First-principles data

Within MACE-MPA-0 (machine-learned potential), orthorhombic Ti2TaCo6Al3 in Pmm2 is found to have a bulk modulus of 176 GPa.
monoclinic HfV3C4 in C2/m was studied in GFN1-xTB (tight binding), where its bulk modulus equals 209 GPa.
trigonal ordered Na1.5Li1.5Bi in P3m1 was studied in DFT-PBE, where its bulk modulus equals 19 GPa.
Zn3SeTe2 in P3m1 was studied in Stillinger-Weber (force field), where its bulk modulus equals 70 GPa.
W4GaSe8 in F-43m was studied in PET-MAD-S 1.6 (machine-learned potential), where its bulk modulus equals 95 GPa.
MnCoNi2 in Pmmm was studied in MEAM (force field), where its bulk modulus equals 182 GPa.
Within DFT-PBE, GeSiO3 in Pm-3m is found to have a bulk modulus of 221 GPa.
rutile GeO2 in P4_2/mnm was studied in MACE-MPA-0 (machine-learned potential), where its bulk modulus equals 204 GPa. In the lab, it shows a bulk modulus of 257.6 GPa (rutile, ultrasonics).
tetragonal ordered GaP0.8As0.2 in I-4m2 was studied in PET-OMAD-S (machine-learned potential), where its bulk modulus equals 75 GPa.
Within DFT-PBEsol, trigonal InAl2P2Sb in P3m1 is found to have a bulk modulus of 66 GPa.
Within GFN1-xTB (tight binding), WSSe in P-3m1 is found to have a bulk modulus of 59 GPa.
rhombohedral In5GaN6 in R3 was studied in GFN1-xTB (tight binding), where its bulk modulus equals 80 GPa.
rhombohedral BiCu3S3 in R-3 was studied in MACE-MPA-0 (machine-learned potential), where its bulk modulus equals 49 GPa.
W3Mo5 in P2/m was studied in PET-MAD-S 1.6 (machine-learned potential), where its bulk modulus equals 204 GPa.
Within PET-OMat-S (machine-learned potential), Cd2GaTaP4 in Pmm2 is found to have a bulk modulus of 62 GPa.
Within PET-OMAD-S (machine-learned potential), orthorhombic Sc5In2N7 in Immm is found to have a bulk modulus of 193 GPa.
bcc Cr was studied in DFT-PBEsol, where its bulk modulus equals 284 GPa. In the lab, it shows a bulk modulus of 160 GPa (bcc).
Within PET-MAD-S 1.6 (machine-learned potential), YIn2N3 in P-3m1 (on the lattice of YSc2N3) is found to have a bulk modulus of 236 GPa.
Within PET-OMat-S (machine-learned potential), hexagonal LuCo3P2 in P6/mmm is found to have a bulk modulus of 175 GPa.
Within MACE-MPA-0 (machine-learned potential), trigonal Mo2Si3C5 in P3m1 is found to have a bulk modulus of 171 GPa.
Within MACE-MPA-0 (machine-learned potential), trigonal Ga5AlAs5P in P3m1 is found to have a bulk modulus of 73 GPa.
cubic MnLi2Sn in Fm-3m was studied in PET-OMat-S (machine-learned potential), where its bulk modulus equals 40 GPa.
Within SevenNet-l3i5 (machine-learned potential), tetragonal Cd2ZnS3 in I-4m2 is found to have a bulk modulus of 59 GPa.
Within DFT-PBEsol, anatase-type SnO2 in I41/amd is found to have a bulk modulus of 155 GPa. Experimentally, SnO2 (P42/mnm) has a bulk modulus of 205 GPa.
Within PET-OMat-S (machine-learned potential), TaSbO5 in Pmc21 is found to have a bulk modulus of 180 GPa.
Within PET-OMat-S+D3(BJ) (machine-learned potential), rhombohedral ordered InTe0.5Se0.5 in R3m is found to have a bulk modulus of 26 GPa.
rhombohedral MnBr2 in R-3m was studied in rev-vdW-DF2 (remark: not the ground state), where its bulk modulus equals 22 GPa. As measured, MnBr2 (P-3m1) has a bulk modulus of 18.7 GPa.
Within SevenNet-l3i5+D3(BJ) (machine-learned potential), rhombohedral ordered Cd0.4Zn0.6Te in R3m is found to have a bulk modulus of 44 GPa.
Within DFT-PBEsol, CuTe in F-43m is found to have a bulk modulus of 66 GPa.
orthorhombic TlNbO4 in Cmmm was studied in MACE-MPA-0 (machine-learned potential), where its bulk modulus equals 131 GPa.
Within DFT-PBE, trigonal In2GaPSb2 in P3m1 is found to have a bulk modulus of 45 GPa.
tetragonal Pb4SnTe5 in I4/mmm was studied in DFT-PBEsol, where its bulk modulus equals 45 GPa.